{"formula": "cyclo[C(C(CH₃)₂)CHCHC(CH₃)CHCH]_ad + O_ad → cyclo[C(C(CH₂)(CH₃))CHCHC(CH₃)CHCH]_ad + OH_ad on the (0001) surface of Ru", "xc": "harmonic transition-state theory on r2SCAN+rVV10//rev-vdW-DF2", "remark": "the same calculation in rev-vdW-DF2 missed its lab check on barriers", "log10 of the forward rate constant in s⁻¹ (200 °C, per site at unit coverages)": -2.7, "log10 of the forward rate constant in s⁻¹ (300 °C, per site at unit coverages)": 0.0, "log10 of the forward rate constant in s⁻¹ (400 °C, per site at unit coverages)": 1.9, "log10 of the backward rate constant in s⁻¹ (300 °C, per site at unit coverages)": 1.3}
{"formula": "H-transfer step from adsorbed CHCHC(O)CHCHC to the Mo(110) surface, CHCHC(O)CHCHC* → CCHCHC(O)CHC* + H*", "xc": "harmonic transition-state theory on RPBE//rev-vdW-DF2", "log10 of the forward rate constant in s⁻¹ (200 °C)": 6.2, "log10 of the forward rate constant in s⁻¹ (300 °C)": 7.4, "log10 of the forward rate constant in s⁻¹ (400 °C)": 8.3, "log10 of the backward rate constant in s⁻¹ (300 °C, per site at unit coverages)": 5.0}